{"formula": "LaIr2Al2", "sg": "I4/mmm", "xc": "SevenNet-l3i5 (machine-learned potential)", "C44 [GPa]": 43.16, "Poisson's ratio νH in the Hill approximation": 0.362, "polycrystalline P-wave velocity [km s⁻¹]": 4.064, "S-wave velocity of the polycrystalline material [km s⁻¹]": 1.890, "Debye temperature ΘD from the average sound velocity [K]": 236.6}